{"compound": "SiH₄* dissociation to SiH₃* + H* on F/Mo(110) with 7.1 F atoms/nm²", "system": "supercell area of 1.12 nm²", "method": "harmonic transition-state theory on RPBE//rev-vdW-DF2", "remark": "the layer rearranges into a higher form than its reference, and a lower one may exist", "log10(reaction probability per collision from the gas) at 300 °C, site blocking by the layer ignored": 0.0}
{"compound": "reaction Ru(chd)(CO)3* → Ru(chd)(CO)2* + CO* on Ru(0001) precovered with 7.5 NH per nm²", "system": "1.59 nm² cell, chd: 1,3-cyclohexadiene", "method": "harmonic transition-state theory on RPBE//rev-vdW-DF2", "remark": "may be too fast, as any rise to the separated fragments isn't counted", "log10(reaction probability per collision from the gas) at 300 °C, site blocking by the layer ignored": -9.0}